| Formula | Symmetry | Functional | Result |
|---|---|---|---|
| BaAu₂GaAl | Cmme, orthorhombic | GGA-PBEsol | lattice constant a 6.528 Å; lattice constant b 6.535 Å; lattice constant c 10.37 Å |
| V6CrGe | Pm-3 | r²SCAN | lattice constant a 4.704 Å |